First-principles data

| crystal | space group | case | theory | remark | result |
|---|---|---|---|---|---|
| gas-phase dissociative electron attachment e⁻ + IrCp(CO)(SMe2) → Ir(CO)(SMe2)⁻ + Cp | - | - | r²SCAN-D4//ωB97X-D3(BJ) | not checked against measurements | thermodynamic energy threshold E_thr at 0 K 2.54 eV |
| hydrogen interstitial (H_i) in amorphous In-Ga oxide with In:Ga = 2:1 | - | - | r2SCAN | a learned potential made the glass; probably too shallow; leaves out levels buried in the valence band | standard deviation over sites of the occupied Kohn-Sham level of H, charge -1 0.15 eV |
| gas-phase dissociative electron attachment e⁻ + Al(tBu)Cl2 → AlCl2⁻ + tBu | - | - | r²SCAN-D4//ωB97X-D3(BJ) | not checked against measurements | thermodynamic energy threshold E_thr at 0 K 0.56 eV |
| otherwise clean silicon (001)-(2×1) surface | - | reaction GeH2C4H9* → GeH2* + H* + CH2C(CH3)2(g) (β-hydride elimination; the group's β H atom goes to a surface Si atom that is three or more bonds from its site) at the two atoms of one dimer (Si-GeH2C4H9 and Si-H), in-plane supercell area 2.36 nm² | r²SCAN+rVV10 | the saddle covers only part of the step | transition-state interatomic distance of the H–Si bond made in the reaction 1.51 Å; TS bond length of the C–H bond that is cleaved 2.09 Å; TS bond length of the shorter of the two Ge–C bonds that are cleaved 2.06 Å; transition-state interatomic distance of the Ge–C bond broken in the reaction, larger of two values 2.82 Å; lower limit of the transition-state imaginary frequency 89 cm^-1 |
| aqueous cleavage of the Si-F bond of SiF3-F by HO2⁻ (keeping its O-O bond) | - | 3 extra explicit H2O, [etchant] = 1 M, associative pathway | PBE0-D3(BJ)/SMD//B3LYP-D4 | this method missed its lab check | largest free energy barrier at 25 °C measured from the reactants or any preceding on- or off-pathway minimum 67.8 kJ mol⁻¹; log10 k (Eyring, per bond, k in s⁻¹, 25 °C, 1 M etchant) 0.9 |
| Ru2Al3 | I4/mmm | randomly distributed Ru vacancies, c = 12.0/100 per lattice site, or 30% relative to Ru sites only | PBEsol | - | typical Ru–Ru nearest-neighbor distance 2.97 Å; typical separation of Ru from its nearest Al neighbour 2.47 Å; typical Al–Al nearest-neighbor distance 2.70 Å |
| amorphous Ga-Zn oxide (Ga:Zn = 1:1) | - | O atom (bonded to 3 Ga; 3.57 Å from the defect) at interstitial H (charge +1; as a hydroxyl; nearest metals Ga at 2.3 Å, Zn at 2.3 Å, Ga at 2.4 Å, Ga at 2.6 Å and Zn at 2.8 Å) | HSE06 on r²SCAN geometries | such values missed their lab check; a learned potential made the glass | ¹⁷O C_Q 6.14 MHz |
| aqueous cleavage of the Si-N bond of SiF2-NH in the ring SiF2NH(SiH2NH)2 (a cluster model of silicon nitride) by HF with H3O⁺ | - | associative route in 1 M pre-associated etchant with 3 extra explicit solvent waters | ωB97M-V/SMD//B3LYP-D4 | this method missed its lab check | ΔE_elec of the reactant complex vs. separated reactants -42.1 kJ mol⁻¹; TS1 electronic energy relative to infinitely separated reactants (Si-F bond forming, H transferring) -31.5 kJ mol⁻¹; electronic energy of the first intermediate (adduct) relative to the separated reactants -78.6 kJ mol⁻¹; electronic energy of TS2 (2 H transfers) relative to the separated reactants -55.4 kJ mol⁻¹; electronic energy change on forming the second intermediate (an adduct) from the isolated reactants -99.6 kJ mol⁻¹; electronic energy change from the separated reactants to transition state 3 (Si-N bond dissociation) -80.5 kJ mol⁻¹ |
| amorphous In-Ga-Zn-O (In:Ga:Zn = 3:1:1) | - | In atom (bonded to 4 O; 3.21 Å from the defect) at an O vacancy holding two H (charge +2; as one H on metal and a hydroxyl; the missing O was bonded to 3 In and 1 Ga; nearest metals Ga at 1.7 Å, In at 2.3 Å, In at 2.6 Å, In at 2.9 Å and In at 3.3 Å) | HSE06 on r²SCAN geometries | such values missed their lab check, which had only other elements; a learned potential made the glass | C_Q (e²qQ/h) of ¹¹⁵In 256 MHz |
| the reaction Pt(MeCp)(CH3)3* → Pt(CH3)3* + (MeCp)* on Si-terminated PtSi(011) (axes b < a < c) | - | - | r²SCAN+rVV10//rev-vdW-DF2 | this method puts whole depositions too far uphill | ΔE_r (each adsorbed species calculated separately) -2.21 eV |
| PF2* dissociation to PF* + F* on the CoSi(100) surface exposing both Co and Si | - | - | harmonic transition-state theory on r²SCAN+rVV10//rev-vdW-DF2 | the same calculation in rev-vdW-DF2 missed its lab check on barriers; the slab's lower magnetic state isn't used | log10 k_f(200 °C) in s⁻¹ 7.2; log10 k_f(300 °C) in s⁻¹ 8.3; log10 k_f(400 °C) in s⁻¹ 9.0; log10 k_b (s⁻¹ per site, unit coverages) at 300 °C 5.0 |
| amorphous Al2O3 with 7.2 OH per nm² | - | reaction O-H* + WCl5 → O-WCl4* + HCl, 1.11 nm² cell, gas at 10 Pa | transition-state theory on rev-vdW-DF2//r²SCAN+rVV10 | this method missed its lab check on sticking probabilities; a lower path may exist; one patch of a glass that a learned potential made; the slab has a lower form; with estimated vibrations | log10(k_−1/s⁻¹) for the reverse step at 250 °C 6.2; log10 γ (γ = reaction probability per collision) at 250 °C 0.0 |
| InGaZnO4 in the amorphous state | - | In atom (bonded to 5 O; 3.60 Å from the defect) at interstitial H (charge -1; as H on metal; nearest metals Ga at 1.7 Å, Zn at 1.7 Å, Zn at 2.8 Å, Ga at 3.1 Å and Zn at 3.2 Å) | LAK on r²SCAN geometries | such values missed their lab check, which had only other elements; a learned potential made the glass; usually not the lowest form at this charge | C_Q (e²qQ/h) of ¹¹⁵In -283 MHz |
| lanthanum- and niobium-codoped HfO2, space group Pbcn (No. 60), cation-site fractions 3.12% La and 3.12% Nb | - | stress-free, Hf30LaNbO64 SQS supercell, one configuration | r²SCAN+rVV10 | - | ECN(La) 6.0; mean bond distance of La to its bonded neighbours 2.355 Å; ECN(Hf) 5.8; mean bond distance of Hf to its bonded neighbours 2.081 Å; ECN(Nb) 5.6; mean bond distance of Nb to its bonded neighbours 1.986 Å |
| gas-phase dissociative ionization e⁻ + TiF(NMe2) → Ti(NMe2)⁺ + F + 2 e⁻ | - | - | B2GP-PLYP-D3(BJ)//ωB97X-D3(BJ) | not checked against measurements; an electronic state is unsure | thermodynamic energy threshold E_thr at 0 K 12.45 eV |
| interstitial H in amorphous In-Ga-Zn oxide (In:Ga:Zn = 1:1:4) | - | 156-atom sample no. 1 | DD-PBE0 + transition-state theory with r²SCAN prefactors | a learned potential made the glass; the activation energy is too high, to judge by measurements | activation energy for defect diffusion (charge +1, 100–400 °C) 1.11 eV; log10 of the pre-exponential factor of the diffusion coefficient in cm²/s, q = +1, from 100 to 400 °C -1.2 |
| initially bare Al(111), after adsorbing 14.5 O per nm² | - | removal of one surface atom as Al(g), 0.83 nm² cell | rev-vdW-DF2//r²SCAN+rVV10 | not checked against measurements; an upper bound | removal energy of the most easily removed site found, with surface species providing any ligands 5.58 eV |
| (110)-oriented HfSi surface | Pnma | outer planes as cut: Si/Si/Hf/Hf at depths of 0.0/0.3/0.7/1.2 Å, axes: 6.9 × 3.8 × 5.2 Å | optB88-vdW//rev-vdW-DF2 | not checked against measurements | specific surface energy (at mid-range chemical potentials) 1.89 J m-2 |
| Cu at the (11-24)[1-100] symmetric tilt grain boundary of hcp Ru | - | one Ru atom replaced by solute per 0.65 nm² of GB, 1.2 Å from the boundary plane | r2SCAN | this method missed its lab check | segregation energy relative to a substitutional site in bulk Ru (negative = favorable segregation) -0.45 eV |
| Al(CH3CH(CH2)CH3)Cp adsorbed on Al-terminated θ-CuAl2(001) | - | - | r²SCAN+rVV10//rev-vdW-DF2 | the same calculation in rev-vdW-DF2 missed its lab check; a bond is so stretched that an adsorbate may be little more than its pieces | formation energy E_f with respect to solid aluminum and gaseous CH4 and H2 8.44 eV |
| next CH3 adsorbed on the (111) face of iridium with an existing adlayer of 7.8 CH3/nm² | - | slab cell with a surface area of 1.03 nm² | RPBE//rev-vdW-DF2 | the same calculation in rev-vdW-DF2 missed its lab check on clean surfaces | energy of adsorption (negative = exothermic) -0.15 eV; E_ads − E_ads(clean surface), positive if weaker 1.53 eV |
| gas-phase ion-pair formation e⁻ + SiEt2Cl2 → SiEt2Cl⁺ + Cl⁻ + e⁻ | - | - | PBE0-D3(BJ)//ωB97X-D3(BJ) | not checked against measurements | thermodynamic energy threshold E_thr at 0 K 7.89 eV |
| SiF3N(CH3)2 adsorbed on Si-terminated Mo3Si(110) | - | - | rev-vdW-DF2 | - | adsorbate C–N bond length 1.48 Å; adsorbate N–Si bond length 1.73 Å; r_max(Si–F), adsorbate-internal bonds 1.59 Å |
| V_O in a-Ga-Zn-O (Ga:Zn = 1:2) | - | sample-averaged, E_F = CBM, ½O2 reference | DD-PBE0 | a learned potential made the glass; not checked against measurements | formation energy E^f[X^q] of the lowest-energy site, q = +2 4.15 eV; formation energy E^f[X^q] of the lowest-energy site, q = 0 2.93 eV |
| amorphous In-Ga-Zn oxide (In:Ga:Zn = 5:1:6) | - | O atom (bonded to 2 In, 1 Ga and 1 Zn; to 1 In, 1 Ga and 2 Zn without the defect; 4.00 Å from the defect) at interstitial H (charge -1; as a hydroxyl; nearest metals Zn at 2.4 Å, Zn at 2.5 Å, Zn at 2.5 Å, Ga at 2.7 Å and In at 2.8 Å) | HSE06 on r²SCAN geometries | such values missed their lab check; a learned potential made the glass; it may ionize in a larger cell; metals trap two of the electrons, and in HSE06 such forms are almost never as stable as charge +1; includes a lasting rearrangement of the glass; the sign means little, as η is near 1 | ¹⁷O C_Q 3.51 MHz |
| isolated slab with 6 metal-atom layers built from bulk antipolar Pbca HfO2 in the (100) orientation | - | clean (2×1) slab, indexed to a 10.0 Å × 5.2 Å × 5.0 Å cell | PBEsol on r²SCAN+rVV10 geometries | not checked against measurements | specific surface energy (mean of both faces) 1.82 J m-2; E_rel (reference: bulk monoclinic P21/c) 539.7 meV per cation; energy of the parent bulk crystal relative to the bulk monoclinic (P21/c) phase 42.3 meV per cation; absolute vacuum-level difference between the two surfaces 0.00 eV |
| exchange reaction Nb(CH3O)5(g) + SiH2Cl2(g) → Nb(CH3O)4Cl(g) + SiH2ClOCH3(g) | - | - | ωB97X-D3(BJ) | - | relative entropy ΔS of the singlet TS in step 1 of 2 at 298 K and 1 bar (separated reactants as zero) -200.6 J/(mol K); ZPE contribution to ΔH‡ referenced to infinitely separated reactants (singlet channel, step 1 of 2) 6.0 kJ mol⁻¹ |
| atomic Cl adsorbed on fluorinated wurtzite ZnO(10-10), with 11.9 F per nm² | - | coverage 0.75 per nm² | RPBE-D3//r²SCAN+rVV10 | not checked against measurements; the gap nearly closes, so it's sensitive to the cell and method; the surface is metastable, as it has a lower form; a bond of the surface opens | adsorption energy, defined as E(adsorbate/surface) − E(surface) − E(free adsorbate) -0.99 eV; ΔE_ads relative to ½ Cl2(g) 0.31 eV |
| gas-phase reaction ZrCp2(OiPr)2 → ZrCp2H(OiPr) + Me2CO | - | - | r²SCAN-D4//PBE0-D3(BJ) | not checked against measurements | ΔH(298 K) of reaction 179.4 kJ mol⁻¹ |
| Rh(CH2CHCH2)3 + SiH(CH3)3 → RhH(CH2CHCH2)2 + Si(CH2CHCH2)(CH3)3 ligand-exchange transition state in the gas phase | - | S = 0 pathway | ωB97X-D3(BJ) | - | interatomic distance R(Rh-C) of the cleaving bond 2.34 Å; order of the breaking rhodium-carbon bond from Mayer analysis 0.42; interatomic distance R(Si-H) of the cleaving bond 2.00 Å; order of the breaking silicon-hydrogen bond from Mayer analysis 0.21; d(Rh–H) of the forming bond 1.56 Å; Mayer bond order of the forming Rh-H bond 0.65 |
| alpha-cristobalite SiO2 (101) surface carrying 4.9 × 10¹⁴ single silanols/cm² | - | band of the antisymmetric Si-Cl stretch of Cl bonded to Si (mixed with the skeletal bend at Si bonded to C, two Cl and O; one mode per cell) at the reacting site after the step O-H* + Si(nPr)Cl3 → O-Si(nPr)Cl2* + HCl, 1.6 nm² per periodic cell | r²SCAN+rVV10 | the product may have lower forms | mean length of the bonds involved in the stretch 2.052 Å; bond-projected interatomic force constant in Cartesian coordinates 13.8 eV/Å²; relative weight of the specified vibration in the band 76 % |
| gas-phase ion-pair formation e⁻ + SnCl3(StBu) → SnCl2(StBu)⁺ + Cl⁻ + e⁻ | - | - | PBE0-D3(BJ)//ωB97X-D3(BJ) | not checked against measurements | thermodynamic energy threshold E_thr at 0 K 7.57 eV |